Formula; System; Functional; Remark; Core-level F 1s binding-energy shift (relative to F bonded to Si in gaseous SiMe3F) [eV]
hydroxylated monoclinic HfO2(-111), with 2.3 terminal OH and 2.3 bridging OH per nm²; "F atom (bonded to Hf of the surface; accepting an H bond from O) of reacted SiMe3F (split into C3H9Si (on O) and F (on Hf)), coverage 0.76 per nm²"; HSE06 ΔSCF on r2SCAN+rVV10 geometries; "not checked against measurements; other products may be lower"; -2.63